DFT results

formula & system & theory & remark & result \\
\hline
α-cristobalite SiO2(101) with 4.9 OCH3 per nm² & reaction OMe* + RuO4 → RuO4(OMe)* (bound by one of its O in the place of that OMe), 1.63 nm² cell & r²SCAN+rVV10 & this method missed its lab check on barriers & reaction barrier from the adsorbed state 1.20 eV; saddle-point energy relative to the isolated reactants 0.69 eV \\
amorphous HfO2 with 6.7 F per nm² & reaction F* + Hf(MeCp)2Me(OMe) → Me* + Hf(MeCp)2F(OMe) (Hf(MeCp)2Me(OMe) = methoxo(methyl)bis(methylcyclopentadienyl)hafnium), 1.19 nm² cell & r²SCAN+rVV10 & not checked against measurements; one patch of a glass that a learned potential made; the slab has a lower form & reaction energy from the separated reactants to the adsorbed products -1.19 eV; ΔE_r for non-interacting reactants going to non-interacting products 0.12 eV; by-product desorption energy 1.31 eV \\
bare (100) face of TiN & reaction MoCl5 → MoCl4* + Cl* at a full inhibitor layer of methanesulfonic acid (bound by MeSO3H → CH3SO3* + ½ H2; 5.6 per nm²), less one molecule per cell,, 1.78 nm² cell & rev-vdW-DF2//r²SCAN+rVV10 & not checked against measurements & reaction energy from the separated reactants to the adsorbed products -1.26 eV \\
clean W(110) & reaction Hf(NMe2)4 → C8H23HfN4* + H* (by C-H scission; Hf(NMe2)4 = tetrakis(dimethylamido)hafnium) at a full inhibitor layer of butyltrihydroxysilane (bound by Si(nBu)(OH)3 → SiC4H11O3* + ½ H2; 5.4 per nm²), less one molecule per cell,, 1.48 nm² cell, gas at 10 Pa & transition-state theory on r²SCAN+rVV10 & not checked against measurements; from a constrained structure, not a true saddle; the final products' energy is unknown; the reference layer relaxed to a lower form; with estimated vibrations & log10 of the site-normalized net reaction rate in s⁻¹ at 150 °C, with competing channels neglected -56.1; log10 of the site-normalized net reaction rate in s⁻¹ at 250 °C, with competing channels neglected -46.6; log10 of the site-normalized net reaction rate in s⁻¹ at 350 °C, with competing channels neglected -40.2 \\
clean Cu(111) & reaction TiI4 → TiI3* + I* at a full inhibitor layer of butanethiol (bound by BuSH → C4H9S* + ½ H2; 6.1 per nm²), 1.48 nm² cell, gas at 10 Pa & transition-state theory on optB88-vdW//r²SCAN+rVV10 & not checked against measurements; a surface atom is drawn up, over an unknown barrier; from a constrained structure, not a true saddle; its electronic state is in doubt; with estimated vibrations & log10 of the rate constant from the adsorbed state in s⁻¹ at 400 °C -7.5 \\
bare Ru(0001) & reaction [C4H11O3Si]* + HfCl4 → Cl* + [C4H11O3Si]HfCl3* at a full inhibitor layer of butyltrihydroxysilane (bound by Si(nBu)(OH)3 → SiC4H11O3* + ½ H2; 5.1 per nm²), less one molecule per cell,, 1.57 nm² cell & r²SCAN+rVV10 & the reference layer relaxed to a lower form & Hf–O distance between the reacting atoms in the transition state 2.76 Å; Hf–Cl distance between the reacting atoms in the transition state 2.69 Å; Cl–Ru distance between the reacting atoms in the transition state 3.54 Å \\